First-principles data

(100)-oriented FeAuZn surface (P4/nmm), 11.8 Å thin film
functional: HSE12s
density of states within about 0.2 eV of the Fermi level: 0.297 states/eV per atom
spin polarisation near the Fermi level: -19.88 %
largest spin moment on one atom: 3.441 μB

(101)-oriented MoPt₅Cu₄ surface (P4/mmm), 10.9 Å thin film
functional: r2SCAN+D3(BJ)+SOC
density of states within about 0.2 eV of the Fermi level: 0.718 states/eV per atom

(101̄0)-oriented Y₃Pd₂Ga₃Ge surface (P6̄2m), 6.4 Å thin film
functional: DFT-r2SCAN
density of states within about 0.2 eV of the Fermi level: 0.603 states/eV per atom

Zr2NiCu (P21/m)
functional: DFT-PBEsol
density of states within about 0.2 eV of the Fermi level: 0.843 states/eV per atom

(112̄0)-oriented Y₂PTe surface (R3̄m), 8.1 Å thin film
functional: DFT (LDA)
density of states within about 0.2 eV of the Fermi level: 0.522 states/eV per atom

Ag₄Cu, film with its surfaces parallel to the (001) planes, approximately 9 Å thick, {111} in cubic notation
functional: DFT-r2SCAN
density of states within about 0.2 eV of the Fermi level: 0.306 states/eV per atom

(010)-oriented Sc₂Ru₃Al surface (Cmmm), 19.7 Å thin film
functional: r2SCAN+SOC
density of states within about 0.2 eV of the Fermi level: 0.865 states/eV per atom

Sc4ZrCu5 (P4/mmm), (101) surface, 12.6 Å film
functional: DFT-PBEsol
density of states within about 0.2 eV of the Fermi level: 1.013 states/eV per atom

(100)-oriented CaNi₃Sb₂ surface (C2/m), 21.3 Å thin film
functional: DFT-PBEsol
density of states within about 0.2 eV of the Fermi level: 0.692 states/eV per atom

HgBi2 (P-3m1), (0001) surface, 10.7 Å film
functional: DFT-r2SCAN
density of states within about 0.2 eV of the Fermi level: 0.894 states/eV per atom

IrAl2 (Cmcm), (001) surface, 7.1 Å film
functional: DFT-r2SCAN
density of states within about 0.2 eV of the Fermi level: 0.427 states/eV per atom

LuBiO2 (R-3m)
functional: DFT-PBEsol
density of states within about 0.2 eV of the Fermi level: 0.129 states/eV per atom

(112̄0)-oriented ordered Ba₀.₅Ca₀.₅ZnGe surface (P3̄m1), 6.5 Å thin film
functional: DFT-PBEsol
remark: doubtful: the average over energy may be far from the value at the Fermi level itself, and can even change the other way
density of states within about 0.2 eV of the Fermi level: 0.410 states/eV per atom

Ti3Te (Pm-3m)
functional: DFT-HSE06
density of states within about 0.2 eV of the Fermi level: 0.852 states/eV per atom

MoCo2Pt, (100) film, about 7 Å thick
functional: DFT-PBEsol
density of states within about 0.2 eV of the Fermi level: 1.268 states/eV per atom
spin polarisation near the Fermi level: -29.12 %
largest spin moment on one atom: 1.181 μB

(100)-oriented LaAg₂Zn₂ surface (I4/mmm), 6.4 Å thin film
functional: HSE12s
density of states within about 0.2 eV of the Fermi level: 0.614 states/eV per atom

(110)-oriented LaSc₂Al₃ surface (P4/mmm), 9.8 Å thin film
functional: mBEEF
density of states within about 0.2 eV of the Fermi level: 0.497 states/eV per atom

Sc₂Zn₂Sn, film with its surfaces parallel to the (100) planes, about 10 Å thick, orientation given in the ordered crystal's axes, with hafnium in place of the outermost scandium
functional: v2-sregTM
density of states within about 0.2 eV of the Fermi level: 0.762 states/eV per atom

ZrNiSi2 (Cmcm), (001) surface, 5.7 Å film
functional: DFT-PBEsol
density of states within about 0.2 eV of the Fermi level: 0.660 states/eV per atom

TiZnBi (I4/mmm)
functional: DFT-HSE06
density of states within about 0.2 eV of the Fermi level: 0.423 states/eV per atom

Hf2ZrN (Cmmm), (100) surface, 9.6 Å film
functional: N12
density of states within about 0.2 eV of the Fermi level: 0.807 states/eV per atom

AuAg₆Zn₂, film with its surfaces parallel to the (110) planes, about 11 Å thick, orientation given in the ordered crystal's axes, with palladium in place of the outermost silver
functional: DFT-PBEsol
density of states within about 0.2 eV of the Fermi level: 0.288 states/eV per atom

FeNi2 (P-62m), (10-10) surface, 5.9 Å film
functional: DFT-HSE06
remark: doubtful: the cells may be in different spin or electronic states, so their differences needn't come from the stated change
density of states within about 0.2 eV of the Fermi level: 0.296 states/eV per atom
spin polarisation near the Fermi level: -26.46 %
largest spin moment on one atom: 3.320 μB

(110)-oriented Rh₄Pt₅Zn surface (P4/mmm), 7.7 Å thin film
functional: DFT (LDA)
density of states within about 0.2 eV of the Fermi level: 1.592 states/eV per atom